Calculated properties

## K2NiF4-type dibarium stannate, (110)-plane biaxial strain: -3%
PBEsol results
relative change in the (110) interplanar spacing: 2.384 %

## ordered Hf0.25Zr0.75O2 (space group P-4m2), (110)-plane biaxial strain: +0.8%
PBEsol results
relative change in the (110) interplanar spacing: -0.331 %

## ordered Fe2Sb0.5As0.5 (space group P4mm), (110)-plane biaxial strain: -3.6%
PBEsol results
relative change in the (110) interplanar spacing: 5.340 %

## anatase-type zirconium oxide, (110)-plane biaxial strain: -1%
PBEsol results
relative change in the (110) interplanar spacing: 1.285 %

## Fe-Pt-Ni compound FePtNi6 (space group P4/mmm), (110)-plane biaxial strain: -0.5%
PBEsol results
relative change in the (110) interplanar spacing: 0.372 %

## Fe-Co-Ni compound Fe2Co3Ni3 (space group P4mm), (110)-plane biaxial strain: +1.5%
PBEsol results
relative change in the (110) interplanar spacing: -0.942 %

## ZrWTe8 (space group P422), -1% biaxial strain in the (110) plane
PBEsol results
relative change in the (110) interplanar spacing: 0.507 %

## HfZr2NbO8 (hafnium zirconium niobium oxide) (space group P-4m2), (110)-plane biaxial strain: -1%
PBEsol results
relative change in the (110) interplanar spacing: 0.493 %

## TaVTe8 (tantalum vanadium telluride) (space group P422), (110)-plane biaxial strain: +3.6%
PBE results
relative change in the (110) interplanar spacing: -1.315 %

## InNaO (indium sodium oxide) (space group P4/mmm), (110)-plane biaxial strain: +0.75%
PBEsol results
relative change in the (110) interplanar spacing: -0.460 %

## YBiV2O8 (yttrium bismuth vanadium oxide) (space group I-4m2), (110)-plane biaxial strain: -1.5%
PBEsol results
relative change in the (110) interplanar spacing: 2.139 %

## chalcopyrite AgInS2 (space group I-42d), +1% biaxial strain in the (110) plane
PBEsol results
relative change in the (110) interplanar spacing: -1.076 %